Compound & Case & Theory & Remark & Result \\
\hline
a-InGaZnO₄ (low density, 5.24 g/cc) & O atom (bonded to 2 Ga and 1 Zn; to 1 In and 2 Ga without the defect; 1.95 Å from the defect) at an O vacancy (charge +2; the missing O was bonded to 2 Ga and 1 Zn; nearest metals Zn at 1.7 Å, Ga at 2.6 Å, Ga at 2.8 Å, Ga at 3.6 Å and Ga at 3.7 Å) & r2SCAN meta-GGA & such values missed their lab check; a learned potential made the glass; includes a lasting rearrangement of the glass & C_Q(¹⁷O) 6.07 MHz; electric-field-gradient (EFG) asymmetry η 0.11 \\
methyl-terminated amorphous SiO₂ with residual OH (2.8 Si-CH₃ and 1.4 OH per nm²), a model of SiOCH & reaction O-H* + SiH2(NEt2)2 → O-SiH2(NEt2)* + HNEt2 (SiH2(NEt2)2 = bis(diethylamino)silane), cell footprint 1.45 nm², gas pressure set to 10 Pa & transition-state theory on rev-vdW-DF2//r2SCAN+rVV10 & this method missed its lab check on sticking probabilities; a higher saddle may lie on the way; one patch of a glass that a learned potential made; the slab may have a lower form & log10 of the site-normalized net reaction rate in s⁻¹ at 150 °C, with competing channels neglected 1.7; log10 of the site-normalized net reaction rate in s⁻¹ at 250 °C, with competing channels neglected 0.7; log10 of the site-normalized net reaction rate in s⁻¹ at 350 °C, with competing channels neglected 0.0; log10 of the site-normalized net reaction rate in s⁻¹ at 450 °C, with competing channels neglected -0.4 \\
acetylacetone (enol) adsorbed on amorphous HfO2 with 6.7 OH per nm² & molecular adsorption, coverage 0.84 nm⁻² & r2SCAN+rVV10 & one small patch, and a learned potential made the glass & surface deformation energy 0.25 eV; adsorbate strain energy (distortion/interaction analysis) 0.10 eV; interaction energy of the strained adsorbate and surface in the distortion/interaction analysis -1.76 eV; non-local van der Waals contribution to the adsorption energy -0.57 eV \\
surface reaction MoO₂Br_ads → MoOBr_ads + O_ads on single-crystal Mo(321) & - & optB88-vdW//rev-vdW-DF2 & the same calculation in rev-vdW-DF2 missed its lab check; no saddle was found on the path & energy of the highest point on the proposed path relative to the adsorbed reactant 0.55 eV \\
bare Ru(0001) & reaction HfCp(NMe2)3 → C11H22HfN3* + H* (by C-H scission; HfCp(NMe2)3 = (cyclopentadienyl)tris(dimethylamido)hafnium) at a full inhibitor layer of butanal (bound by butanal → C4H7O* + ½ H2; 3.8 per nm²), 1.57 nm² cell, gas at 10 Pa & transition-state theory on rev-vdW-DF2//r2SCAN+rVV10 & not checked against measurements; a product has no bond to the surface, and might desorb; an unconfirmed saddle; assumes that the H is carried off; with estimated vibrations & log10 of the site-normalized net reaction rate in s⁻¹ at 150 °C, with competing channels neglected -12.2; log10 of the site-normalized net reaction rate in s⁻¹ at 250 °C, with competing channels neglected -11.2; log10 of the site-normalized net reaction rate in s⁻¹ at 350 °C, with competing channels neglected -10.5 \\